Calculated properties

## Al6C3N2 in R-3m
hybrid DFT (HSE06) results
calculated Eg (direct): 1.27 eV
calculated band-gap energy (incl. SOC): 0.39 eV
calculated Eg^dir (with SOC): 1.27 eV

## Ag₇Nb(SO₄)₆ in R3̄
hybrid DFT (HSE06) results
calculated Eg (direct): 3.09 eV
calculated band-gap energy (incl. SOC): 2.97 eV

## SrCaCrNbO₆ in Pc
hybrid DFT (HSE06) results
calculated Eg (direct): 3.97 eV

## K₂PdTe₃O₁₂ in R3̄m
hybrid DFT (HSE06) results
calculated Eg (direct): 3.07 eV
calculated band-gap energy (incl. SOC): 3.00 eV
calculated Eg^dir (with SOC): 3.07 eV